Computed values

compound	symmetry	system	theory	remark	formation enthalpy [eV/atom]
In2TeSe	P-6m2	-	PET-OMat-S (machine-learned potential)	doubtful: it includes the strain energy of another functional's geometry	-0.41
AlYSc₂O₆	R32, #155	-	r2SCAN	-	-3.51
TiSeTe	-	freestanding sheet	optB88-vdW	doubtful: it includes the strain energy of another functional's geometry	-0.91
La2ScTa	Pmm2	-	PBE+rVV10L	doubtful: it includes the strain energy of another functional's geometry	0.46